Computed values

Compound & Symmetry & Case & Theory & Remark & Result \\
\hline
inverse spinel Zn$_2$SnO$_4$ & P4$_1$22, No. 91 & Bi replacing Sn, with the pure elements as reservoirs & rev-vdW-DF2 with HSE06 band edges & not checked against measurements & defect formation enthalpy with the Fermi energy at midgap 2.33 eV; favoured charge state with the Fermi energy at the middle of the band gap 1 e \\
anatase TiO2 & I41/amd & F on O's site, with the pure elements as reservoirs & HSE & not checked against measurements & defect formation enthalpy with the Fermi energy at midgap -2.21 eV; favoured charge state with the Fermi energy at the middle of the band gap 1 e; formation energy at the VBM for charge state +1 -4.05 eV \\